At the HSE06 ΔSCF level, a Si atom (bonded to 1 H at 1.55 Å, 1 O at 1.73 Å and 3 Si at 2.41 to 2.46 Å; bonded to the added H; 0.6 Å into the Si from the interface) at interstitial H (charge -1; 0.3 Å into the Si from the interface) in a stack of SiO₂/Si(110) stack (remark: atoms' shifts narrowly missed their lab check; one small model of the interface; the frozen core made Si's shifts 12% too large in test molecules) shows a core-level Si 2p binding-energy shift (relative to the same atom without the defect) of -0.86 eV.